- β-Y₂Si₂O₇, migration of the Y vacancy, ion charge: 3, path: the easiest: r2SCAN on a learned potential's paths activation energy for migration 1.41 eV